DFT results

With r2SCAN+SOC, we obtain for substitutional Sn on the Nb site in high-temperature tetragonal NbPO5 (1 in every 4 substituted) a net spin moment of the cell of 0.974 μB, a largest spin moment on one atom of 0.609 μB and a largest orbital moment on one atom, in size of 0.168 μB.
With AK13, we obtain for substitutional Ni on the Ta site in fergusonite LuTaO4 (space group C2/c) (1 in every 4 substituted) a net spin moment of the cell of 1.001 μB and a largest spin moment on one atom of 0.332 μB.
Calculations on substitutional Ge on the Te site in sphalerite ZnTe (1 in every 16 substituted) with MS0 (remark: doubtful) yield a net spin moment of the cell of 0.250 μB and a largest spin moment on one atom of 0.047 μB.
With r2SCAN, we obtain for substitutional Bi on the Sn site in full-Heusler MnCo2Sn (1 in every 8 substituted) (remark: doubtful) a net spin moment of the cell of 42.1 μB.
With HSEsol, we obtain for a neutral native Li interstitial in LiVO2 (space group I4_1/amd) (simulation box of 32 atoms) (remark: doubtful: the run may have ended in a false, metastable or unconverged electronic or spin state) a net spin moment of the cell of 0.376 μB and a largest spin moment on one atom of 1.707 μB.
Calculations on substitutional Mo on the Sb site (5-fold site) in stibnite Sb2S3 (space group Pnma) (1 in every 16 substituted) with TASK yield a net spin moment of the cell of 3 μB and a largest spin moment on one atom of 2.534 μB.
With MS1, we obtain for substitutional Pb on the Ga site in BaSrGa4O8 (space group Imm2) (1 in every 8 substituted) a net spin moment of the cell of 1 μB and a largest spin moment on one atom of 0.215 μB.
Calculations on the neutral F vacancy (site 3 of 5) in BaAgF5 (space group P-1) (simulation box of 28 atoms) with r2SCAN yield a net spin moment of the cell of 1 μB.